Computed values

Pb$_3$Se$_2$Te (Imm2, #44), in the Hg$_3$Se$_2$Te lattice by PET-MAD-S 1.6 (machine-learned potential) => softest optical mode frequency at q = 0 (negative if unstable) 30.31 1/cm
Sn$_2$Pd (Fm$\bar{3}$m, #225) by DFT (PBEsol) => highest Gamma-point phonon wavenumber of the calculated cell 166.5 1/cm
PdRb$_2$F$_2$I$_2$ (Pmm2, #25) by RS-DDH => computed electronic band gap 2.86 eV
Mg2SnZn2O5 (R3m) by MACE-MPA-0 (machine-learned potential) => mean atomic volume 13.4 A^3/atom
GaZnPdCa (R3m, #160) by DFT (PBEsol) (remark: without LO-TO splitting) => ω$_{max}$(Γ) 218 1/cm
Al$_2$Co$_3$V (P4/mmm, #123), +2.4% strain along [001], no Poisson relaxation by DFT (PBEsol) => density of states within about 0.2 eV of the Fermi energy 0.736 states/eV per atom, spin polarization ratio near the Fermi energy 56.15 %, largest on-site spin moment 0.712 μ_B, total energy per atom referenced to zero strain 5.789 meV per atom, longitudinal stress in uniaxial tension (+) or compression (−) 6.528 GPa
Sn4AsIBr4 (Cm) by r2SCAN meta-GGA => ΔE$_f$ -0.63 eV/atom
BiSbTe (C2/m), at 1 GPa by HSE06+D3(BJ) => mean atomic volume 30.9 A^3/atom